transition-state theory on rev-vdW-DF2//r2SCAN+rVV10 run on methylated amorphous SiO2 as a model for SiOCH, with 2.8 Si–CH3 nm⁻² and 1.4 OH nm⁻², reaction O-H* + TiBr4 → O-TiBr3* + HBr, cell footprint 1.45 nm², gas pressure set to 10 Pa (remark: this method missed its lab check on sticking probabilities; one patch of a glass that a learned potential made; the slab may have a lower form) finished: log₁₀ of the net reaction rate per surface site (s⁻¹) at 150 °C, side reactions ignored = -0.4, log₁₀ of the net reaction rate per surface site (s⁻¹) at 250 °C, side reactions ignored = -0.5, log₁₀ of the net reaction rate per surface site (s⁻¹) at 350 °C, side reactions ignored = -0.5, log₁₀ of the net reaction rate per surface site (s⁻¹) at 450 °C, side reactions ignored = -0.5